Task: estimate the r2SCAN+rVV10 result for PdSeS in #14 (+0.5% [001] uniaxial strain) (remark: without LO-TO splitting).
Answer: highest zone-center phonon 446 cm-1

Task: estimate the MACE-MPA-0 (machine-learned potential) result for Pb2CGe in #156 (remark: without LO-TO splitting).
Answer: highest zone-center phonon 437 cm-1

Task: estimate the r2SCAN meta-GGA result for an ultrathin sheet of TaS2 (remark: without LO-TO splitting).
Answer: highest zone-center phonon 399 cm-1

Q: What does rigid-ion Morse (force field) give for CaZn5O6 in R3 (remark: without LO-TO splitting)?
A: The highest zone-center phonon is 707 cm-1.

Q: What does DFT (PBE) give for LuTlO2 in #166 (remark: without LO-TO splitting)?
A: The highest zone-center phonon is 461 cm-1.

Task: estimate the PET-OMAD-S (machine-learned potential) result for ordered Ge0.5Sn0.5O2 in #115 (lattice fixed to that of HfSnO4) (remark: without LO-TO splitting).
Answer: highest zone-center phonon 684 cm-1

Q: What does DFT (PBEsol) give for WN in #186 (biaxial ε_∥ = -3.6%, (0001) plane) (remark: without LO-TO splitting)?
A: The highest zone-center phonon is 766 cm-1.

Q: What does SevenNet-0 (machine-learned potential) give for NiPdPtFe3 in #38 (remark: without LO-TO splitting)?
A: The highest zone-center phonon is 263 cm-1.